Simulation summary

At the r2SCAN+rVV10 level, an unsupported (100) nanosheet comprising 6 cationic layers of orthorhombic Pca21-Hf0.5Zr0.5O2 (polar axis c, alternating Hf and Zr cation planes, 1×2 surface supercell, unpassivated, 2 Ga_Hf + 1 V_O per 51 Å² cell, dopants in the middle layers) (remark: not checked against measurements; the doped film is only metastable) shows a solution energy per Ga, taking up β-Ga2O3 and giving off monoclinic HfO2 of 1.107 eV per Ga.